chalcopyrite-type ZnSiP2: theory against experiment

Thermal expansion at 300 K. Calculations give 4.6 10⁻⁶/K with a learned potential, quasi-harmonic to first order, on a structure that the potential relaxed and DFT didn't, 5.3 10⁻⁶/K with r2SCAN, quasi-harmonic to first order and 5.4 10⁻⁶/K with r²SCAN. Experiment gives 4.4 10⁻⁶/K (chalcopyrite, polycrystal, 298 K).